First-principles data

r2SCAN+rVV10 gives P42/nmc HfO₂ containing 6.25 cation% W and compensating cation vacancies on 3.12% of the cation sites (no applied stress, one SQS realization with cell contents Hf₂₉W₂O₆₄) (remark: the tetragonal cell is distorted, and is tetragonal only on average; the cell is held, and may deform if free) an average dynamical charge of W, Born (transverse) of 6.50 e, an average dynamical charge of Hf, Born (transverse) of 5.25 e and an average dynamical charge of O, Born (transverse) of -2.58 e.